{"formula": "Y2ScGaN4", "sg": "Pmmm, orthorhombic", "xc": "PET-MAD-S 1.6 (machine-learned potential)", "wavenumber of the lowest-lying optical phonon at the Brillouin zone centre (negative if imaginary) [1/cm]": -177.6}
{"formula": "CaAl4As4Se", "sg": "R3m", "xc": "DFT-LDA", "remark": "doubtful", "me* [m_e]": 0.13}
{"formula": "LaTaN2O", "sg": "Pmc21, orthorhombic", "xc": "WC", "heat of formation [eV atom⁻¹]": -2.09}
{"formula": "NbSnS2Se2", "sg": "P-6m2, hexagonal", "case": "at 1 GPa", "xc": "TASK", "density of electronic states g(E) within roughly 0.2 eV on either side of the Fermi level [states/eV per atom]": 0.603}
{"formula": "BaMg2SbBi", "sg": "P3m1, trigonal", "xc": "r²SCAN", "Debye temperature from elastic constants [K]": 229.4}
{"formula": "Al4CN2O", "sg": "I-42m, tetragonal", "xc": "r²SCAN", "static dielectric constant ε0": 9.2}
{"formula": "NbCoCuAl", "sg": "F-43m, cubic", "xc": "r²SCAN", "Hill-averaged shear modulus GH [GPa]": 59.78, "VRH-averaged elastic modulus E [GPa]": 162.6, "elastic constant C11 [GPa]": 235.7, "elastic constant C12 [GPa]": 172.5, "elastic constant C44 [GPa]": 91.43}
{"formula": "As2OSeS", "sg": "P1, triclinic", "xc": "SevenNet-0+D3(BJ) (machine-learned potential)", "bulk elastic modulus [GPa]": 18}
{"formula": "Pt5Al", "sg": "P4/mmm, tetragonal", "xc": "r²SCAN", "heat of formation [eV atom⁻¹]": -0.42}
{"formula": "Mo4S3Se3Te2", "sg": "P3m1, trigonal", "xc": "rVV10", "wavenumber of the lowest-lying optical phonon at the Brillouin zone centre (negative if imaginary) [1/cm]": 15.65}
{"formula": "InAlGaAs2Sb", "sg": "Cm, monoclinic", "xc": "r²SCAN", "mass density [g/cc]": 4.990, "nearest-neighbor distance averaged over all atoms [angstrom]": 2.538, "lattice constant a [angstrom]": 18.46, "b lattice parameter [angstrom]": 4.227, "c [angstrom]": 8.478, "∠(a, c) of the conventional cell [degrees]": 103.6}
{"formula": "ZrTaRu", "sg": "I4mm, tetragonal", "xc": "r²SCAN+SOC", "heat of formation [eV atom⁻¹]": -0.41}